rMGGAC predicts that ZrHf3S8 (R-3m) has a calculated minimum direct band gap of 1.635 eV.
HSE06+D3(BJ) gives Ti2TeSe6 (C2/m) a calculated minimum direct band gap of 0.701 eV.
HSE06 gives CuCaAs (P-62m) a calculated minimum direct band gap of 0.315 eV.
SCAN gives tetragonal thallium monosulfide(101) surface (I4/mcm) (7.7 Å thin film) a calculated minimum direct band gap of 1.617 eV. In the lab, bulk TlS (α-NaFeO2 type, R-3m) shows an optical gap of 1.0 eV (normal conditions, approximate, optical absorption).